Computed values

* pristine TiN(100), reaction Hf(MeCp)2Me2 → C14H19Hf* + H* (by C-H scission, on the surface's metal atoms; Hf(MeCp)2Me2 = dimethylbis(methylcyclopentadienyl)hafnium), 1.78 nm² cell: rev-vdW-DF2//r²SCAN+rVV10 (remark: not checked against measurements; other bonds change too) reaction energy from the separated reactants to the adsorbed products, with the surface annealed -0.53 eV
* chlorinated (-111) surface of monoclinic HfO2 with terminal and bridging Cl coverages of 2.3 and 6.9 nm⁻², respectively, reaction Mo(PhEt)2 → Mo(PhEt)* + PhEt (Mo(PhEt)2 = bis(ethylbenzene)molybdenum), 1.31 nm² cell: r²SCAN+rVV10 (remark: not checked against measurements; includes the strain of a crowded layer) E(adsorbed products) − E(separated reactants) 0.42 eV, reaction energy from the separated reactants to the separated products 1.03 eV, E_des of the gaseous product 0.61 eV
* clean W(110), reaction C4H11OSi* → CH3* + C3H8OSi* at a full inhibitor layer of methoxytrimethylsilane (bound by SiMe3(OMe) → SiC4H11O* + ½ H2; 2.7 per nm²), 1.48 nm² cell: r²SCAN+rVV10 (remark: this method missed its lab check on layers' densities and losses; other bonds change too; some of the layer's molecules broke further as it was packed; the products may lie far above their lowest places) ΔE_rxn to the adsorbed products -1.74 eV
* clean Ru(10-10), reaction [C5H14NSi]* + HfCl4 → Cl* + [C5H14NSi]HfCl3* at a full inhibitor layer of (dimethylamino)trimethylsilane (bound by SiMe3(NMe2) → SiC5H14N* + ½ H2; 2.2 per nm²), 0.92 nm² cell: rev-vdW-DF2//r²SCAN+rVV10 (remark: not checked against measurements; a product has no bond to the surface, and might desorb; its electronic state is in doubt; r2SCAN+rVV10's magnetism here may be an artefact) E(adsorbed products) − E(separated reactants) -0.33 eV
* amorphous SiO2 with 4.1 OH per 100 Å² of surface, reaction O-H* + Mo(MeCp)(CO)2(NO) → O-Mo(CO)2(NO)* + MeCpH (Mo(MeCp)(CO)2(NO) = dicarbonyl(methylcyclopentadienyl)(nitrosyl)molybdenum) at a full inhibitor layer of (dimethylamino)trimethylsilane (bound by SiMe3(NMe2) + H* → SiC3H9* + C2H7N; 2.8 per nm²), less one molecule per cell,, 1.45 nm² cell: rev-vdW-DF2//r²SCAN+rVV10 (remark: not checked against measurements; includes a rearrangement of the surface; one patch of a glass that a learned potential made; the slab has a lower form) E(adsorbed products) − E(separated reactants) 0.24 eV
* clean Cu(111), reaction [C2H3O2]* + CoCp(CO)2 → [C2H3O2]Co(C5H5)(CO)* + CO (CoCp(CO)2 = dicarbonyl(cyclopentadienyl)cobalt) at a full inhibitor layer of acetic acid (bound by AcOH → C2H3O2* + ½ H2; 6.7 per nm²), less one molecule per cell,, 1.48 nm² cell: rev-vdW-DF2//r²SCAN+rVV10 (remark: not checked against measurements) E(adsorbed products) − E(separated reactants) 1.18 eV, reaction energy from the separated reactants to the separated products 1.20 eV